Calculated properties

| compound | symmetry | system | theory | result | lab value |
|---|---|---|---|---|---|
| CsZr2Te6 | Immm | - | r²SCAN+rVV10 | α_sol (flat surface) 59 %; plasmonic FOM (−Re ε/Im ε) at 633 nm 0.00; optical reflectance for 633 nm light 33 % | - |
| SrCaPt | F-43m | - | r²SCAN+rVV10 | formation energy from the elements -0.69 eV per atom | - |
| NaI | Fm-3m | temperature: 300 | Boltzmann equation in r²SCAN+rVV10 | mean phonon thermal conductivity κph at 300 K calculated using r2SCAN with van der Waals corrections 2.14 W/mK; lowest directional κL at 300 K (r2SCAN, phonon BTE) 2.14 W/mK; r2SCAN Boltzmann-transport lattice thermal conductivity anisotropy (highest/lowest direction) at 300 K 1.00; mean ratio of phonon line width to phonon frequency at 300 K (DFT-BTE, r2SCAN) 7.6 %; relative coherence contribution to the lattice thermal conductivity at 300 K (BTE, r2SCAN) 3 % | thermal conductivity 0.018 W/(cm K) (rocksalt, 298 K) |
| NaBCl4 | I-42m | - | r²SCAN+rVV10 | calculated density 2.18 g cm⁻³; energy of cohesion 3.61 eV per atom | - |
| ScZrTi2Ni2 | Pmc2_1 | - | r²SCAN, from the optical spectrum | ħω_p (Drude) 2.30 eV | - |
| CsMgAlF6 | Imma | - | HSE06 | theoretical smallest valence-to-conduction band separation at the same k-point 9.42 eV; calculated density 3.84 g cm⁻³; E_hull (compound itself excluded from the hull) -42 meV per atom | - |
| KBaI3 | R3c | - | r²SCAN+rVV10 | net spin moment 0.00 μ_B/atom | - |
| YScC | R3m | - | r²SCAN | theoretical bandgap energy 0.00 eV | - |
| Li3NbS4 | Pm-3m | - | r²SCAN | highest magnetic moment on any atom 0.27 μB; magnetization 0.04 T; absolute value of the spin polarization at EF 53 % | - |
| CdCN2 | R-3m | - | a calculation of effective masses (r²SCAN on HSE06's structure, without spin-orbit coupling) | direction-averaged hole mass 0.85 m0; electron DOS mass 0.70 m0; smallest principal value of the conduction-band effective mass tensor 0.67 m0; heaviest principal electron mass 0.76 m0; splitting between the lowest and next conduction bands at the conduction band minimum 4.06 eV; m*_DOS,h 5.07 m0 | - |
| defect chalcopyrite CdAl2Te4 | - | - | DD-r²SCANH with spin-orbit coupling | theoretical bandgap energy 2.65 eV | - |
| Rb3KPd2O4 | Pmm2 | - | r²SCAN | formation energy from the elements -1.13 eV per atom | - |
| Sc2Be2C2O | R-3m | temperature: 300 | Boltzmann equation in PET-MAD, on a structure that the potential relaxed and DFT didn't | mean lattice thermal conductivity κL at 300 K (BTE, machine learning potential) 22.74 W/mK; largest eigenvalue of the κl tensor at 300 K (MLIP + BTE) 25.73 W/mK; Boltzmann-transport lattice thermal conductivity κl along the poorest-conducting direction at 300 K from a machine-learned force field 16.77 W/mK; ratio of maximum to minimum directional lattice thermal conductivity at 300 K from the Boltzmann transport equation with a machine learning interatomic potential 1.53; isotropic average of κl at 300 K in the absence of isotopic disorder (MLFF-based Boltzmann transport calculation) 22.78 W/mK; mean relative phonon linewidth at 300 K (BTE, machine-learning potential) 0.8 % | - |
| SrTa2V2O11 | Cm | - | HSE06 | theoretical bandgap energy 4.22 eV | - |
| zircon ThGeO4 | - | - | r²SCAN | conduction-band effective mass 0.55 m0 | - |
| Mg2AgH | I-4m2 | - | r²SCAN | net spin moment 0.00 μ_B/atom | - |
| fluorite-type ScH2 | Fm-3m | - | r²SCAN | net spin moment 0.00 μ_B/atom | - |
| MgTi2O2(AsO4)2 | P2_1/c | - | r²SCAN with independent particles and HSE06's gap | ε∞ (IPA) 3.53; Abbe value 32.7; polarization anisotropy of the absorption onset 0.13 eV; absorption coefficient at 589 nm 0.00 per μm | - |
| BaAg2O4 | I4_1/a | - | HSE06 | theoretical smallest valence-to-conduction band separation at the same k-point 2.51 eV | - |
| BaSrNH | R3m | - | r²SCAN+rVV10 | formation energy from the elements -0.76 eV per atom | - |
| Ba5SrC12O12N12 | P-1 | - | r²SCAN+rVV10 | calculated density 3.82 g cm⁻³; E_hull (compound itself excluded from the hull) -3 meV per atom; energy of cohesion 6.11 eV per atom | - |
| CaLuBe2B2 | P-6m2 | - | r²SCAN | theoretical bandgap energy 0.00 eV | - |
| LuIn5P6S24 | C2 | no spin | r²SCAN+rVV10 | formation energy from the elements -0.57 eV per atom | - |
| Sr2Pb2BrCl7 | Pm | - | r²SCAN, static, by perturbation theory | d_powder(ω = 0) 2.92 pm/V; max. static d_eff (all polarizations parallel) 4.29 pm/V | - |